Computed values

Compound	Case	Functional	Remark	Result
glassy La2Si2O7	reaction Si-O + NH3 → Si-NH2 + H-O of one molecule with one Si-O bond, for cleavage of an individual 1.62 Å Si–O bond chosen for a low-lying transition state, target Si bearing 4 O, departing O shared by 1 Si and 2 La at 85° and 125° to that bond	r2SCAN+rVV10	a learned potential made the glass; other bonds change too	zero-point correction to the energy of the molecule beside the bond before it reacts (relative to the free gas and the empty glass) 0.11 eV; zero-point correction to the reaction energy (from the free gas and the empty glass) 0.10 eV
glassy GeSe	reaction Ge-Ge + H2 → Ge-H + H-Ge of one molecule with one Ge-Ge bond, one typical bond, r = 2.72 Å, attacked Ge with CN_Se = 2 and CN_Ge = 1, leaving Ge with CN_Se = 2 and CN_Ge = 2, leaving-atom angles to the bond 114°/115°/127°	r2SCAN+rVV10	a learned potential made the glass	zero-point correction to the energy of the molecule beside the bond before it reacts (relative to the free gas and the empty glass) 0.09 eV; zero-point correction to the transition-state energy (relative to the free gas and the empty glass) 0.04 eV; zero-point correction to the reaction energy (from the free gas and the empty glass) 0.10 eV
carbon-bridged OSG (SiCOH) with bridging CH2:O = 1:3 (model Si32C16O48H32)	reaction Si-C + H2S → Si-SH + H-C of one molecule with one Si-C bond, one bond chosen for product stability, 1.9 Å long, coordination 1 O + 3 C at the attacked Si and 2 H + 2 Si at the leaving C, angles to the bond at that C 108°, 109°, 117°	r2SCAN+rVV10	the glass is a bond-switching model	zero-point correction to the energy of the molecule beside the bond before it reacts (relative to the free gas and the empty glass) 0.10 eV; zero-point correction to the transition-state energy (relative to the free gas and the empty glass) -0.02 eV; zero-point correction to the reaction energy (from the free gas and the empty glass) 0.14 eV
phosphosilicate glass (P/Si molar ratio 0.125, simulated as Si32P4O74)	reaction P=O + HCl → P(Cl)-OH of one molecule with one P=O bond, at one typical double bond, 1.45 Å long, between O bonded to 1 P in all and the attacked P, whose O ligands lie at 1.45, 1.57, 1.57 and 1.58 Å	r2SCAN+rVV10	the glass is a bond-switching model	zero-point correction to the energy of the molecule beside the bond before it reacts (relative to the free gas and the empty glass) 0.06 eV; zero-point correction to the transition-state energy (relative to the free gas and the empty glass) 0.11 eV; zero-point correction to the reaction energy (from the free gas and the empty glass) 0.16 eV
glassy In2O3	reaction In-O + NH3 → In-NH2 + H-O of one molecule with one In-O bond, for one 2.15 Å In–O linkage taken as typical, its attacked In having 5 bonds to O and its outgoing O bridging 4 In at 99°, 102° and 107° to the linkage	r2SCAN+rVV10	a learned potential made the glass; other bonds change too	zero-point correction to the energy of the molecule beside the bond before it reacts (relative to the free gas and the empty glass) 0.11 eV
amorphous GeO2	reaction Ge-O + CH3OH → Ge-OCH3 + H-O of one molecule with one Ge-O bond, at one 1.76 Å bond picked as typical, with the attacked Ge bonded to 4 O, and the leaving O to 2 Ge at an angle of 126° to the bond	r2SCAN+rVV10	a learned potential made the glass	zero-point correction to the energy of the molecule beside the bond before it reacts (relative to the free gas and the empty glass) 0.11 eV
amorphous Nb2O5	reaction Nb-O + NH3 → Nb-NH2 + H-O of one molecule with one Nb-O bond, at one 3.39 Å bond picked for a low transition state, with the attacked Nb bonded to 5 O, and the leaving O to 2 Nb at angles of 113° and 134° to the bond	r2SCAN+rVV10	a learned potential made the glass; other bonds change too; counted from a lower form of the glass	zero-point correction to the energy of the molecule beside the bond before it reacts (relative to the free gas and the empty glass) 0.15 eV
amorphous sp² network of BN	reaction B-N + H2S → B-SH + H-N of one molecule with one B-N bond, scission of a representative 1.42 Å bond, with 3 N around the attacked boron and 3 B around the leaving nitrogen, whose other bonds lie 102° and 115° from it	r2SCAN+rVV10	the glass is a bond-switching model	zero-point correction to the energy of the molecule beside the bond before it reacts (relative to the free gas and the empty glass) 0.10 eV
BPSG with an atomic ratio B:P:Si = 3:2:14 (modeled as Si28B6P4O75)	reaction B-O + HBr → B-Br + H-O of one molecule with one B-O bond, one representative bond, r = 1.35 Å, attacked atom B (neighbors O ×3), leaving atom O (neighbors B ×1, Si ×1, bond angle 142°)	r2SCAN+rVV10	the glass is a bond-switching model	zero-point correction to the energy of the molecule beside the bond before it reacts (relative to the free gas and the empty glass) 0.06 eV; zero-point correction to the reaction energy (from the free gas and the empty glass) 0.13 eV
glassy Zn2SiO4	reaction Zn-O + CH3OH → Zn-OCH3 + H-O of one molecule with one Zn-O bond, one typical reaction site, bond length 1.97 Å, first shell of the attacked Zn: 4 O, of the leaving O: 1 Si and 2 Zn at 117° and 130° to the bond	r2SCAN+rVV10	a learned potential made the glass; other bonds change too; includes a lasting rearrangement of the glass	zero-point correction to the energy of the molecule beside the bond before it reacts (relative to the free gas and the empty glass) 0.10 eV; zero-point correction to the reaction energy (from the free gas and the empty glass) 0.08 eV
glassy ZrSiO4	reaction Zr-O + NH3 → Zr-NH2 + H-O of one molecule with one Zr-O bond, scission of a representative 1.99 Å bond, with 6 O around the attacked zirconium and 3 Zr around the leaving oxygen, whose other bonds lie 107° and 119° from it	r2SCAN+rVV10	a learned potential made the glass; other bonds change too	zero-point correction to the energy of the molecule beside the bond before it reacts (relative to the free gas and the empty glass) 0.15 eV
glassy Zr2Al2O7	reaction Al-O + H2 → Al-H + H-O of one molecule with one Al-O bond, one scissile bond (1.86 Å, chosen for a low TS), attacked Al center bound to 5 O, leaving-group O to 2 Al and 2 Zr at 90°, 132° and 140° to the scissile bond	r2SCAN+rVV10	a learned potential made the glass	zero-point correction to the energy of the molecule beside the bond before it reacts (relative to the free gas and the empty glass) 0.23 eV